Calculated properties

HSE06 predicts that P_Si–H near the interface of HfO2/SiO2 on Si0.75Ge0.25(001) biaxially strained to Si (Si0.75Ge0.25 side, 2.1 Å from interface 1, i.e. the upper (001) face of Si0.75Ge0.25 meeting SiO2) (remark: one site in one model; includes a wider rearrangement of the stack; not checked against measurements) has an E_b (>0 bound) vs. interstitial H at 6.6 Å in Si0.75Ge0.25, E_F = E_VBM(Si0.75Ge0.25) of 1.27 eV, an E_bind(H) w.r.t. H_i 6.6 Å into Si0.75Ge0.25, positive if bound, E_F = E_midgap of Si0.75Ge0.25 of 2.19 eV and a binding energy of H (positive for bound) referenced to the H interstitial 6.6 Å deep in Si0.75Ge0.25, E_F at the conduction-band minimum of Si0.75Ge0.25 of 1.90 eV.